{"formula": "ordered La2Si0.5Ge0.5S", "sg": "I-4m2, #119", "xc": "PET-OMat-S (machine-learned potential)", "frequency of the lowest Γ-point optical mode (negative values denote imaginary frequencies) [cm^-1]": 80.63}
{"formula": "Pb2CdSe2Te", "sg": "P3m1", "xc": "MACE-MPA-0 (machine-learned potential)", "frequency of the lowest Γ-point optical mode (negative values denote imaginary frequencies) [cm^-1]": 40.55}